Calculated properties

Crystal	Symmetry	System	Theory	Remark	Result
rhombohedral SrIrAl2	R3m, #160	-	r2SCAN meta-GGA	-	quadrupole coupling size (Ir) 479 MHz; highest NQR line (Ir) 240 MHz
monoclinic C11H9N3O2S	P2_1, #4	-	r2SCAN+rVV10 shifted to the HSE06 gap	-	onset of direct absorption at 10 per μm 2.06 eV; direct absorption at 589 nm 8.4 per μm
triclinic Li2IrO3 (lithium iridate)	P-1, #2	-	r2SCAN shifted to the HSE06 gap	-	refractive index at 589 nm (at 27° from c) 2.31; refractive index at 589 nm (at 57° from b) 2.90; refractive index at 589 nm (at 30° from a) 5.35
orthorhombic MgPdCuAu	Pmmm, #47	-	r2SCAN meta-GGA	-	field gradient Vzz (Au) 16.4 ×10²¹ V/m²; field gradient's asymmetry (Au) 0.76; quadrupole coupling size (Au) 217 MHz; highest NQR line (Au) 118 MHz
I4/mmm Bi2O2Se(103) on Ia-3 AgSbF6(110)	-	-	r2SCAN+rVV10 with HSE06 band edges	-	conduction offset (film less substrate) -0.82 eV
Hf2CrAl3	P63/mmc	-	r2SCAN + SOC	-	orbital moments (spins along c, Hf) -0.057 μB; orbital moments (spins along a, Hf) -0.049 μB
orthorhombic V5CrRu6	Cmmm, #65	-	r2SCAN + SOC	-	orbital moments (spins along b, Cr) 0.007 μB; orbital moments (spins along c, Cr) 0.002 μB
triclinic Fe2OsCl8	P-1, #2	-	r2SCAN+U+rVV10 shifted to the HSE06 gap	-	refractive index at long wavelengths 2.18; electronic permittivity 4.79; refractive index at 589 nm 2.09; birefringence at long wavelengths 0.381; birefringence at 589 nm 0.278; onset of direct absorption at 1 per μm 1.32 eV
tetragonal La2AuZn4Ge3	P-4m2, #115	197Au Mössbauer parameters	r2SCAN meta-GGA	-	quadrupole splitting (Au) -2.73 mm/s; field gradient Vzz (Au) -25.7 ×10²¹ V/m²; field gradient's asymmetry (Au) 0.00
Ce2Ni3OsSi4	P-4m2	189Os Mössbauer spectrum	r2SCAN meta-GGA	-	field gradient's asymmetry (Os) 0.00
VIrAl2	P4/mmm	193Ir Mössbauer spectrum	r2SCAN meta-GGA	-	quadrupole splitting (Ir) 0.49 mm/s; field gradient Vzz (Ir) 3.18 ×10²¹ V/m²; field gradient's asymmetry (Ir) 0.00
P4/nmm BiOI(001) on F-43m GaP(110)	-	-	r2SCAN+rVV10 with HSE06 band edges	this method missed its lab check	conduction offset (film less substrate) -1.46 eV
tetragonal TaFePt2	P4/mmm, #123	-	r2SCAN meta-GGA	-	field gradient Vzz (Ta) 0.63 ×10²¹ V/m²; quadrupole coupling size (Ta) 48.4 MHz; highest NQR line (Ta) 10.4 MHz
tetragonal LaAuSb2	P4/nmm, #129	-	rVV10	-	longitudinal speed of sound 3.30 km/s; transverse speed of sound 1.65 km/s; Debye temperature 182 K
Hf7TiO16	P1	Al on Ti's site, in the growth that favours it most	r2SCAN with HSE06 band edges	-	formation energy with Fermi level in mid gap 0.83 eV
tetragonal Zr2MnCoIr2Al2	P-4m2, #115	-	r2SCAN + SOC	-	orbital moments (spins along c, Zr) -0.008 μB; orbital moments (spins along c, Mn) 0.023 μB; orbital moments (spins along c, Co) 0.037 μB; orbital moments (spins along a, Zr) -0.012 μB; orbital moments (spins along a, Mn) 0.021 μB; orbital moments (spins along a, Co) 0.040 μB
cubic InGa3N4	P-43m, #215	gallium monovacancy	HSE06 hybrid DFT	further charges may be stable	transition level above valence band (+1/-2) 1.59 eV; transition level below conduction band (+1/-2) 0.55 eV
rhombohedral Y3Fe2CoNi6	R-3m, #166	-	r2SCAN meta-GGA	-	band centre from the Fermi level (filled shells, Ni 3d) -2.16 eV
Rb2NaZnF6	Fm-3m	-	HSE06 hybrid DFT	-	theoretical band gap 0.96 eV
monoclinic Pr(SO4)Cl	P2_1/c, #14	temperature: 300 K	r2SCAN meta-GGA	-	heat capacity weighted anharmonic linewidth percent of frequency 3.1
monoclinic Ni6Rh2Zn	C2/m, #12	-	r2SCAN + SOC	-	magnetic anisotropy energy 0.030 meV per magnetic atom; magnetic anisotropy field 1.4 T
trigonal ZnS (zinc sulfide)	P3m1, #156	electron carriers	HSE06 + SOC	-	Seebeck coefficient at 900 K (doping 1e+18 per cm³) -434 μV/K; Seebeck coefficient at 900 K (doping 1e+19 per cm³) -242 μV/K; Seebeck coefficient at 900 K (doping 1e+20 per cm³) -87 μV/K
FeCoRhPt	I-4m2	-	r2SCAN + SOC	-	orbital moments (spins along c, Fe) 0.058 μB; orbital moments (spins along c, Rh) 0.033 μB; orbital moments (spins along c, Pt) 0.088 μB; orbital moments (spins along a, Fe) 0.068 μB
tetragonal Cu2ZnMnTe4	I-42m, #121	-	r2SCAN + SOC	-	orbital moments (spins along c, Mn) 0.039 μB; orbital moments (spins along c, Te) 0.026 μB; orbital moments (spins along a, Mn) 0.038 μB; orbital moments (spins along a, Te) 0.024 μB
Ti2InC MAX phase	-	-	HSE06 + SOC	-	undoped Seebeck coefficient with scattering by density of states (300 K) 8 μV/K; undoped Seebeck coefficient with scattering by density of states (600 K) 12 μV/K
P-62m Pd2Ge(10-10) on R-3c AlF3(01-12)	-	-	r2SCAN+rVV10 with HSE06 band edges	this method failed a lab check: a barrier's change between two metals on one substrate	electron barrier 2.02 eV; hole barrier 8.72 eV
hexagonal Mg3Ir2In3	P-62m, #189	-	r2SCAN meta-GGA	-	quadrupole coupling size (Ir) 79.6 MHz; highest NQR line (Ir) 39.8 MHz
YCo2NiB	P4/mmm	-	r2SCAN + SOC	-	magnetic anisotropy constant 0.089 MJ/m³; magnetic anisotropy energy 0.018 meV per magnetic atom
tetragonal Ca5InSi2	I4/mcm, #140	-	r2SCAN meta-GGA	-	field gradient Vzz (In) -8.75 ×10²¹ V/m²; field gradient's asymmetry (In) 0.00; quadrupole coupling size (In) 163 MHz; highest NQR line (In) 27.2 MHz
cubic TiCoRuAl	F-43m, #216	holes	HSE06 + SOC	-	highest power factor over relaxation time (300 K) 10 ×10¹⁰ W/(m K² s); highest power factor over relaxation time (600 K) 29 ×10¹⁰ W/(m K² s); highest power factor over relaxation time (900 K) 60 ×10¹⁰ W/(m K² s)
cubic CsNa4Au3F12	Im-3, #204	-	r2SCAN meta-GGA	-	field gradient's asymmetry (Au) 0.61; quadrupole coupling size (Au) 60.0 MHz; highest NQR line (Au) 31.8 MHz
Rb2Hg3UBr6	C2/m	-	HSE06 hybrid DFT	-	theoretical band gap 1.76 eV